A surface Mo atom (bonded to 2 O and 10 Mo, and to O and C of the adsorbate; 1.1 Å below the adsorbate-free surface's top heavy atom) beside reacted tricarbonyl(2,3-dimethylbutadiene)ruthenium (split into C8H10O2Ru (on Mo and O) and CO (on Mo)) on Mo(110), with half a layer of O in threefold hollows (2×1) (coverage 0.89 per nm²) was studied in r²SCAN ΔSCF on r²SCAN+rVV10 geometries (remark: its lab check passed, but had no case like this; other products may be lower), where its Mo 3d5/2 XPS peak position on a Fermi-referenced binding-energy scale calibrated with one measured line equals 228.42 eV, its E$_{B}$(Mo 3d5/2) − E$_{B}$(substrate Mo 3d5/2) equals 0.52 eV, its Mo 3d5/2 XPS shift due to initial-state effects, measured from the substrate's own peak equals 0.62 eV and its relaxation contribution to the Mo 3d5/2 chemical shift with respect to the substrate peak equals -0.10 eV.